the gas-phase DEA reaction MoF4(NH2) + e⁻ → MoF3(NH2)⁻ + F was studied in CCSD(T)//ωB97X-D3(BJ) (remark: not checked against measurements; some of this molecule's thresholds have a large triples correction), where its minimum energy thermochemically required for the reaction at 0 K equals 2.98 eV. Within transition-state theory on HSE06-D3(BJ)//r2SCAN+rVV10, the etch step HF(g) → F (on 1 Al) + H (on 1 O) (HF splitting its H-F bond, starting over Al and O) on amorphous Al2O3 with 7.2 F per nm² (1.11 nm² cell) (remark: not checked against measurements; one patch of a glass that a learned potential made; the surface is metastable, as it has a lower form) is found to have a log₁₀[k(25 °C)/s⁻¹] for reaction from the adsorbed complex of 6.1, a log₁₀[k(250 °C)/s⁻¹] for reaction from the adsorbed complex of 9.1 and a log₁₀[k(600 °C)/s⁻¹] for reaction from the adsorbed complex of 10.7. Within r2SCAN+rVV10, polar orthorhombic (Pca21) HfO2 with La on 12.5% of the cation sites and compensating vacancies on 3.12% of the O sites ((001) film at 0% biaxial strain, one quasi-random Hf28La4O62 cell) is found to have a cell volume normalized per cation site of 34.50 Å^3, a ⟨δ_polar⟩ of the anions from fluorite sites of 0.221 Å and a σ∥ (mean in-plane stress, tensile positive) of -0.2 GPa. Within rev-vdW-DF2, SiH3Cl* on the Si-terminated hexagonal MoSi2(10-11) surface (remark: this method missed its lab check) is found to have an adsorption energy ΔE_ads (exothermic negative) of -0.35 eV and an energy of formation from SiH4(g), HCl(g) and H2(g) of -1.10 eV.